cubic Rb<sub>4</sub>HgCl<sub>6</sub> [Im-3m, #229] | r2SCAN+rVV10 | density 3.24 g/cm3 | energy relative to the most stable decomposition products 68 meV/atom | cohesive energy of the solid 2.94 eV per atom